Calculated properties

Q: What does r2SCAN+rVV10 with HSE06 band edges give for the orthorhombic CuTe(001)/monoclinic Zn2V2O7(110) interface (remark: this method failed a lab check: a barrier's change between two metals on one substrate)?
A: The Schottky barrier to the conduction band is 0.46 eV and the Schottky barrier to the valence band is 2.99 eV.

Task: estimate the r2SCAN+rVV10 with HSE06 band edges result for Au(001) on MgAl2O4(001).
Answer: Schottky barrier to the conduction band 3.35 eV

Q: What does r2SCAN with HSE06 band edges give for a TaSn2/AlP(001) stack (remark: this method failed its lab check)?
A: The Schottky barrier to the conduction band is 0.85 eV and the Schottky barrier to the valence band is 1.41 eV.

Q: What does r2SCAN+rVV10 with HSE06 band edges give for the hexagonal Be(0001)/perovskite CaSnO3(001) interface (remark: this method failed a lab check: a barrier's change between two metals on one substrate)?
A: The Schottky barrier to the conduction band is 0.16 eV and the Schottky barrier to the valence band is 4.05 eV.

Task: estimate the r2SCAN with HSE06 band edges result for a TaB/3C-SiC(001) stack (remark: this method failed its lab check).
Answer: Schottky barrier to the conduction band 0.46 eV and Schottky barrier to the valence band 1.76 eV

Q: What does r2SCAN with HSE06 band edges give for a Zr/BAs(110) stack (remark: this method failed a lab check: a barrier's change between two contacts on one III–V crystal; this method failed a lab check: a barrier's change between two nitrides or other such compounds on Si or Ge)?
A: The Schottky barrier to the conduction band is 1.06 eV and the Schottky barrier to the valence band is 0.70 eV.

Q: What does r2SCAN+rVV10 with HSE06 band edges give for C2/c Pd5B2(100) on F-43m GaAs(110) (remark: this method failed a lab check: a barrier's change between two metals on one substrate)?
A: The Schottky barrier to the conduction band is 0.76 eV and the Schottky barrier to the valence band is 0.54 eV.

Q: What does r2SCAN+rVV10 with HSE06 band edges give for the fcc Cu(110)/X1-La2SiO5(100) interface (remark: this method failed a lab check: a barrier's change between two metals on one substrate)?
A: The Schottky barrier to the conduction band is 2.30 eV and the Schottky barrier to the valence band is 3.94 eV.